First-principles data

* beta-Ga2O3 [C2/m], Pb on Ga's site, octahedral Ga site, charge +1, no free-carrier scattering, 1e20 defects/cm³: HSE06 (partly with r2SCAN force constants) + T-matrix and Boltzmann transport (remark: the same calculation in r2SCAN missed its lab check on dopants that give free carriers; the defect's scattering is probably a little low) defect contribution to the mean phonon scattering rate at 1.5 THz 4.8 ns⁻¹, defect contribution to the mean phonon scattering rate at 2 THz 44 ns⁻¹, defect contribution to the mean phonon scattering rate at 3 THz 95 ns⁻¹, defect contribution to the mean phonon scattering rate at 4 THz 74 ns⁻¹, defect contribution to the mean phonon scattering rate at 6 THz 65 ns⁻¹